Calculated properties

ordered In0.25Ga0.75P (#160), neutral interstitial hydrogen (H_i), 32-atom supercell, referenced to the pure elements by PET-OMat-S (machine-learned potential) => formation energy 1.14 eV